When Ni replacing Si at the (114)[1$\bar{1}$0] STGB in C11b WSi$_{2}$ (one solute atom per 0.82 nm²) is calculated with r2SCAN meta-GGA (remark: not checked against measurements), the ΔE$_{seg}$ for the lowest-energy segregation site, bulk WSi$_{2}$ substitutional reference (negative = attractive) is -1.98 eV. When W-site P at the commensurate WSi$_{2}$(110)/TaN(0001) heterointerface, with tetragonal WSi$_{2}$ and Ta-terminated TaN of WC type (one solute atom per 0.71 nm², matched at 4:9 surface cells, rotated by 0.2°, TaN strained by 3.1% and 2.3%) is calculated with r2SCAN meta-GGA (remark: not checked against measurements; an idealized interface, with no sites tried inside the TaN), the ΔE$_{seg}$ for the lowest-energy segregation site, bulk WSi$_{2}$ substitutional reference (negative = attractive) is -3.76 eV. When Mo_W substitutional defect at the coincidence-site interface of tetragonal-phase WSi$_{2}$(110) and Ti-terminated TiN(111) (substituting on the most open W site, one solute atom per 0.71 nm², matched at 4:9 surface cells, rotated by 0.2°, TiN strained by 1.2% and 0.4%) is calculated with r2SCAN meta-GGA (remark: not checked against measurements; an idealized interface, with no sites tried inside the TiN), the energy change on moving the solute from a substitutional site in bulk WSi$_{2}$ to the segregation site is -0.07 eV.